Within WC, Al6P5As in C222, no. 21 (remark: doubtful: it includes the strain energy of another functional's geometry) is found to have a formation energy of -0.6 eV per atom.

Within mBEEF, HgPb3S3Se in Pmmm is found to have a formation energy of -0.4 eV per atom.

Pb4SnS5 in C2/m, no. 12 was studied in DFT-HSE06, where its formation energy equals -0.5 eV per atom.

Within r2SCAN+D3(BJ)-ATM, AgLiSn2Br6 in R3 is found to have a formation energy of -1.1 eV per atom.